Computed values

Task: estimate the DFT-r2SCAN result for CaAu2Sn2 [P21/m].
Answer: avg. NN distance at the Ca site (18 neighbors) 3.684 angstrom